Calculated properties

Crystal & Symmetry & Method & rms electron velocity at the Fermi level [10⁵ m/s] & ω$_p$ (E ∥ a) [eV] & Plasma frequency ω$_p$ along b [eV] & Unscreened plasma frequency along c [eV] \\
\hline
Mn$_3$Al$_2$Ge & Cmmm, orthorhombic & r²SCAN & 4.21 & 3.73 & 3.14 & 4.15 \\
Ba2Al7Si & P-4m2 & r²SCAN & 8.04 & 5.04 & 5.04 & 1.36 \\